Calculated properties

hcp iridium, (101̄0) surface, 7.1 Å thick film; DFT-PBE; near-Fermi-level density of states (DOS, window half-width ≈ 0.2 eV) 1.438 states/eV per atom
TiHf₂CN₂ [Imm2]; DFT (r2SCAN); near-Fermi-level density of states (DOS, window half-width ≈ 0.2 eV) 0.311 states/eV per atom
VTa₃Se₈ [C2/m], sheet, 1-layer; PBE+D3(BJ); near-Fermi-level density of states (DOS, window half-width ≈ 0.2 eV) 0.409 states/eV per atom; spin polarisation near the Fermi level -16.57 %; highest spin magnetic moment among all atomic sites 0.665 μ_B
CoNiGeSi [P21], (100) surface, 9.1 Å film; DFT-PBE; near-Fermi-level density of states (DOS, window half-width ≈ 0.2 eV) 0.544 states/eV per atom
FeCo2, (0001) film, about 12 Å thick ({111} on the underlying cubic axes), with Pt for the outermost Co; DFT-PBEsol; near-Fermi-level density of states (DOS, window half-width ≈ 0.2 eV) 0.762 states/eV per atom; spin polarisation near the Fermi level -54.09 %; highest spin magnetic moment among all atomic sites 2.730 μ_B
AlCu, (001) film, about 13 Å thick (on the ordered crystal's own axes); DFT-PBE; near-Fermi-level density of states (DOS, window half-width ≈ 0.2 eV) 0.257 states/eV per atom
TaBiS₄ [Cm], sheet, 4-layer; PBE+D3(BJ) (remark: doubtful); near-Fermi-level density of states (DOS, window half-width ≈ 0.2 eV) 0.284 states/eV per atom
copper chromium diselenide [R3m], (112̄0) surface, 7.4 Å thick film; DFT (r2SCAN); near-Fermi-level density of states (DOS, window half-width ≈ 0.2 eV) 0.180 states/eV per atom; spin polarisation near the Fermi level 100 %; highest spin magnetic moment among all atomic sites 3.359 μ_B
CoMn [P6̄m2], (112̄0) surface, 8.5 Å thick film; DFT (r2SCAN) (remark: doubtful); near-Fermi-level density of states (DOS, window half-width ≈ 0.2 eV) 1.788 states/eV per atom
YSc [P-6m2], (11-20) surface, 10.3 Å film; DFT-PBEsol; near-Fermi-level density of states (DOS, window half-width ≈ 0.2 eV) 2.022 states/eV per atom
Rh [Fm-3m], (110) surface, 6.7 Å film; DFT-PBE; near-Fermi-level density of states (DOS, window half-width ≈ 0.2 eV) 1.825 states/eV per atom
IrWO₄ [Cmmm], (010) surface, 6.7 Å thick film; DFT-PBEsol; near-Fermi-level density of states (DOS, window half-width ≈ 0.2 eV) 0.803 states/eV per atom
B2 IrAl [Pm-3m]; DFT-PBE (remark: doubtful); near-Fermi-level density of states (DOS, window half-width ≈ 0.2 eV) 0.233 states/eV per atom
TaSiC2 [P63mc]; DFT-PBEsol; near-Fermi-level density of states (DOS, window half-width ≈ 0.2 eV) 0.356 states/eV per atom; GH 95.61 GPa; modulus of elasticity (Hill average) 249.0 GPa; elastic tensor component C11 387.9 GPa; elastic tensor component C12 122.0 GPa; elastic tensor component C13 113.5 GPa
W2MoSi6 [C2/m]; r2SCAN+SOC; near-Fermi-level density of states (DOS, window half-width ≈ 0.2 eV) 0.071 states/eV per atom
SnGe [R3̄m]; DFT (LDA) (remark: doubtful); near-Fermi-level density of states (DOS, window half-width ≈ 0.2 eV) 0.052 states/eV per atom